Simulation summary

Within r2SCAN, Ni3Pt5 (Cmmm) is found to have an enthalpy of formation of -0.10 eV/atom.